Formula, Symmetry, Functional, Average Bader volume of Na [Å^3], Average Bader volume of Cd [Å^3], Average Bader volume of P [Å^3]
Cd4 Na1 P3, R-3m, r²SCAN, 9.7, 21.4, 28.9